Calculated properties

Compound & Symmetry & Case & Theory & Result & lab value \\
\hline
Hf2SnS3Se3 & - & nanosheet, +3% in-plane biaxial strain & DFT-PBE & hole mass (harmonic mean over directions) 0.264 m_e; energy relative to the unstrained cell 17.23 meV/atom; mean in-plane stress, positive in tension 2.171 N/m & - \\
B3 aluminum monophosphide & - & - & DFT-PBEsol & Poisson's ratio (Hill average) 0.274; Vickers hardness (empirical estimate) 6.952 GPa; longitudinal speed of sound in a polycrystal 7.932 km/s; transverse speed of sound in a polycrystal 4.423 km/s; elastic Debye temperature 536.2 K & Knoop hardness 500 kgf/mm² (zincblende), Debye temperature 687 K (300 K) \\
fluorite-type magnesium difluoride & - & under an applied pressure of 8 GPa & GW (G₀W₀@LDA) & calculated band gap 11.36 eV & MgF2 (P42/mnm) at ambient pressure: band gap 12.0 eV \\
zinc tin trioxide (ZnSnO3) & R32 & - & DFT-PBEsol & hole mass (harmonic mean over directions) 1.720 m_e & - \\